HfZrTaTeSe5 in Cm was studied in PET-OMat-S (machine-learned potential) (remark: doubtful: it includes the strain energy of another functional's geometry), where its enthalpy of mixing ΔH_mix from the Cm end members HfZrTaTe6 and HfZrTaSe6 equals 7.261 meV per atom.